Computed values

- clean W(110) surface, HfCl4 adsorbed on a full inhibitor layer of tris(dimethylamino)(methyl)silane (bound by SiMe(NMe2)3 → SiC5H15N2* + C2H6N*; 1.3 per nm²), cell footprint 1.48 nm²: optB88-vdW//r2SCAN+rVV10 (remark: not checked against measurements) molecular adsorption energy (negative if bound) -0.58 eV
- OH-terminated amorphous SiO₂ (4.1 OH nm⁻²), H2O adsorbed on a full inhibitor layer of acetic acid (bound by AcOH + OH* → C2H3O2* + H2O; 3.4 per nm²), cell footprint 1.45 nm²: HSE06-D3(BJ)//r2SCAN+rVV10 (remark: r2SCAN+rVV10 missed its lab check on layers' densities and losses; one patch of a glass that a learned potential made; the slab has a lower form) molecular adsorption energy (negative if bound) -0.53 eV
- clean Ru(0001) surface, bis(ethylcyclopentadienyl)ruthenium adsorbed on a full inhibitor layer of butanal (bound by butanal → C4H7O* + ½ H2; 3.8 per nm²), less one molecule per cell,, cell footprint 1.57 nm²: optB88-vdW//r2SCAN+rVV10 (remark: not checked against measurements; the inhibitors move aside, over an unknown barrier) molecular adsorption energy (negative if bound) -1.19 eV
- amorphous Si3N4 with 4.3 NH2 and 4.3 NH per nm², tricarbonyl(trimethylenemethane)ruthenium adsorbed, 1.16 nm² cell: optB88-vdW//r2SCAN+rVV10 (remark: not checked against measurements; one patch of a glass that a learned potential made; the slab has a lower form) molecular adsorption energy (negative if bound) -0.78 eV
- OH-terminated amorphous Al₂O₃ (7.2 OH nm⁻²), MoO2Cl2 adsorbed on a full inhibitor layer of hexafluoroacetylacetone (enol) (bound by Hhfac + OH* → C5HO2F6* + H2O; 2.7 per nm²), less one molecule per cell,, cell footprint 1.11 nm²: ωB97M-V//r2SCAN+rVV10 (remark: not checked against measurements; one patch of a glass that a learned potential made; the slab has a lower form) molecular adsorption energy (negative if bound) -0.74 eV
- bare Mo(110), HfCl4 adsorbed on a full inhibitor layer of trimethoxy(propyl)silane (bound by Si(nPr)(OMe)3 → SiC5H13O2* + CH2O* + ½ H2; 2.0 per nm²), less one molecule per cell,, 1.54 nm² cell: r2SCAN+rVV10 (remark: not checked against measurements; it binds more strongly between the inhibitors) molecular adsorption energy (negative if bound) -2.78 eV
- pristine TiN(100), MoCl5 adsorbed on a full inhibitor layer of 1,3-dimethylimidazol-2-ylidene (bound by IMe → C5H7N2* + ½ H2; 3.4 per nm²), cell footprint 1.78 nm²: rev-vdW-DF2//r2SCAN+rVV10 (remark: not checked against measurements) molecular adsorption energy (negative if bound) -3.77 eV